rhombohedral BaTiO3 (No. 160), vanadium replacing titanium, 1-in-7 doping, with +1% equibiaxial strain parallel to (0001) by DFT (PBEsol) → total magnetic moment per cell 1 μ_B, highest spin moment of any atom 0.590 μ_B
Al2PSb (No. 160), (11-20)-oriented surface, film 4.1 angstroms in thickness by DFT (PBE) → ionization energy 5.53 eV
PdNi3GeSi (No. 11) by MACE-MPA-0 (machine-learned potential) → shear modulus (VRH average) 47.13 GPa, VRH Young's modulus 129.4 GPa
PbCdSSe (No. 186), (10-10)-oriented surface, film 10.7 angstroms in thickness by DFT (r2SCAN) → computed minimum direct band gap 1.851 eV